Sc₄La₂As₂S in Cm by GGA-PBEsol => bulk modulus B 61 GPa
ZrHf₃O in Pm-3m by MACE-MPA-0 (machine-learned potential) => bulk modulus B 124 GPa